Computed values

We ran LDA on cubic Ca6SnO8 [Fm-3m] and found that its harmonic average of the effective mass of holes over crystal directions is 0.962 mₑ, its G_H is 76.03 GPa, its VRH Young's modulus is 187.7 GPa, its elastic constant C11 is 229.8 GPa and its elastic constant C12 is 62.02 GPa.